Calculated properties

Task: estimate the r2SCAN meta-GGA result for hexagonal ZrBeC (zirconium beryllium carbide) (P63/mmc, #194).
Answer: magnetic moment 0.00 Bohr magnetons per atom